First-principles data

crystal	symmetry	case	theory	result
AgInGeO4	I-4	(100) surface, 13.5 Å film	r²SCAN	mean NN distance 1.870 angstrom; slab thickness between the outermost nuclei 13.04 angstrom; minimum atomic pair distance r_min 1.693 angstrom
Mg2Sn2GeO8	C2/m, #12	(100) facet, film 15.0 angstroms in thickness	HSE06	mean NN distance 1.924 angstrom; slab thickness between the outermost nuclei 13.56 angstrom; minimum atomic pair distance r_min 1.815 angstrom
Ni3CuAl3	R3m, #160	(11-20) facet, film 6.7 angstroms in thickness	PBEsol	mean NN distance 2.395 angstrom; slab thickness between the outermost nuclei 5.809 angstrom; minimum atomic pair distance r_min 2.282 angstrom
Mg3Sc4Rh	P4/mmm	(110) surface, 6.9 Å film	r²SCAN	mean NN distance 2.945 angstrom; slab thickness between the outermost nuclei 4.696 angstrom; minimum atomic pair distance r_min 2.600 angstrom
Sn5S6Se4	C2/m, #12	freestanding sheet, 1-layer	HSE06+D3	mean NN distance 2.591 angstrom; geometric thickness (center to center of the outermost atoms) 3.210 angstrom; unit cell dimension a 3.716 angstrom; length of lattice vector b 32.11 angstrom
hP6-tungsten diboride	-	(10-10) facet, film 7.6 angstroms in thickness	r²SCAN	mean NN distance 1.890 angstrom; slab thickness between the outermost nuclei 5.531 angstrom; minimum atomic pair distance r_min 1.667 angstrom
Mg2CdZnSe4	P3m1	(11-20) surface, 4.2 Å film	HSE06	mean NN distance 2.469 angstrom; slab thickness between the outermost nuclei 2.658 angstrom; minimum atomic pair distance r_min 2.392 angstrom
Mg2Y3In	P4/mmm, #123	(110) facet, film 10.6 angstroms in thickness	r²SCAN	mean NN distance 3.233 angstrom; slab thickness between the outermost nuclei 8.311 angstrom; minimum atomic pair distance r_min 3.203 angstrom
MgRu2Al3	-	(110)-cut slab, thickness t ≈ 9 Å (ordered-cell indices), Ga substitution at the outermost Al sites	PBEsol	mean NN distance 2.577 angstrom; geometric thickness (center to center of the outermost atoms) 7.175 angstrom; nearest-neighbour distance from a substitution site to the rest of the slab 2.532 angstrom
CdSnSb2	-	(110)-cut slab, about 14 Å thick, with arsenic in place of the outermost antimony	PBEsol	mean NN distance 2.735 angstrom; geometric thickness (center to center of the outermost atoms) 12.00 angstrom; nearest-neighbour distance from a substitution site to the rest of the slab 2.553 angstrom
SrRuAgP	P4/nmm, #129	(100) facet, film 7.9 angstroms in thickness	r²SCAN	mean NN distance 2.617 angstrom; slab thickness between the outermost nuclei 6.185 angstrom; minimum atomic pair distance r_min 2.271 angstrom
Mg4Sc5Rh	P4/mmm	(101) surface, 9.6 Å film	r²SCAN	mean NN distance 2.929 angstrom; slab thickness between the outermost nuclei 9.488 angstrom; minimum atomic pair distance r_min 2.552 angstrom